Computed values

- monoclinic HfO2 in P2_1/c, Cd on the Hf site, M_tot = 0 μ_B at q = 0, M_tot = 1 μ_B at q = -1: r2SCAN (remark: one charge is never the lowest (negative U); one vibration describes it poorly; such values missed their lab check) effective phonon energy at charge 0, 0/-1 configuration coordinate 68 meV, S (q = -1, from the q = 0 geometry) 160, effective phonon energy at charge -1, 0/-1 configuration coordinate 23 meV